gaseous NbF2Cl3⁻, doublet, anion of: trichlorodifluoroniobium
functional: ωB97X-D3(BJ)
largest Cl–Nb–F bond angle: 114 deg
angle F-Nb-F: 133 deg